Calculations on trigonal Al2Ti4CN (P-3m1, #164) (external pressure of 7.5 GPa) with PBEsol yield a relative volume change of -4.332 %.

Calculations on tetragonal Pb2Pd (I4/mcm, #140) (+1% (001) biaxial strain) with r²SCAN yield an a-axis lattice constant of 7.014 Å, a lattice parameter c of 5.842 Å, a theoretical density of 12.04 g cm⁻³, a ⟨dNN⟩ of 2.977 Å, a shortest Pd nearest-neighbour distance of 2.921 Å and a maximum distance from Pd to its first-shell neighbors of 3.005 Å. When unstrained Pb2Pd (CuAl2 type (C16), I4/mcm) is measured, a = 6.84, c = 5.82 Å.

Calculations on RbKCd2F6 (P4/mmm) with SevenNet-l3i5 (machine-learned potential) yield an elastic constant C44 of 15.68 GPa, a ν_VRH of 0.321, a polycrystalline longitudinal elastic wave velocity vl of 4.492 km s⁻¹, a transverse acoustic velocity vT in polycrystalline form of 2.306 km s⁻¹ and a ΘD (elastic) of 293.1 K.

Calculations on monoclinic Al2CuB6 (C2/m, #12) (-2.4% (001) biaxial strain) with PET-OMat-S (machine-learned potential) yield a volume per atom of 8 A^3/atom.

With SCAN, we obtain for Ni (Fm-3m) (+0.8% uniaxial strain along [001]) a total magnetic moment per atom of 0.7 μB/atom. When unstrained Ni (Fm-3m) is measured, the saturation moment per atom is 0.604 μB (extrapolated to 0 K).

Calculations on trigonal B3Al3N5P (P3m1, #156) with PBE yield a computed bandgap of 0.4 eV.

With PBE+SOC, we obtain for α-germanium telluride a computed bandgap of 0.3 eV. In the lab, it shows an optical gap of 0.8 eV (crystalline, approximate absorption edge, probably Burstein-shifted above the true gap).

Calculations on anti-Ruddlesden–Popper Ca4As2O (I4/mmm, #139) with r²SCAN yield an elastic constant C33 of 119.3 GPa, an elastic constant C44 of 41.52 GPa, a ν_VRH of 0.206, a polycrystalline longitudinal elastic wave velocity vl of 6.022 km s⁻¹, a transverse acoustic velocity vT in polycrystalline form of 3.665 km s⁻¹ and a ΘD (elastic) of 425.4 K.

Calculations on orthorhombic Co3IrSi8 (Cmmm, #65) with r2SCAN+rVV10 yield a D(E) averaged from about 0.4 eV below to about 0.4 eV above EF of 0.294 states/eV per atom.

Calculations on orthorhombic AlB2N3 (Cmc21, #36) (external pressure of 12 GPa) with PBE yield an effective mass of electrons of 0.87 m0.

With r²SCAN, we obtain for hexagonal Ba2H3NO6 (P-62m, #189) (+2% uniaxial strain parallel to [0001]) an effective mass of electrons of 3.86 m0.

Calculations on tetragonal ZrO2 (zirconium dioxide) (P42/nmc, #137) ([110] axis strained by +3.6%, remaining dimensions unchanged) with LDA yield a strain-induced change in total energy of 21.01 meV atom⁻¹ and a uniaxial stress (tension positive) of 16.89 GPa.

Calculations on rhombohedral NiLiOS (R3m, #160) (external pressure of 4 GPa) with PBE yield a D(E) averaged from about 0.2 eV below to about 0.2 eV above EF of 0.596 states/eV per atom and an average vF of 2.699 10⁵ m/s.

Calculations on Ca2SiO4 (P-3m1) with LDA (remark: doubtful: it includes the strain energy of another functional's geometry) yield a relative total energy (Pnma phase taken as zero) of 133.2 meV atom⁻¹.

Calculations on trigonal Cu5Ag2Co (P3m1, #156) ([1-100] axis strained by -2.25%, remaining dimensions unchanged) with PBE yield a ⟨dNN⟩ of 2.561 Å, a shortest Co nearest-neighbour distance of 2.525 Å and a maximum distance from Co to its first-shell neighbors of 2.773 Å.

Calculations on hexagonal GaTi6BSb (P-6, #174) ([0001] axis strained by +1%, remaining dimensions unchanged) with PBE yield a ⟨dNN⟩ of 2.551 Å, a shortest Ga nearest-neighbour distance of 2.745 Å and a maximum distance from Ga to its first-shell neighbors of 2.753 Å.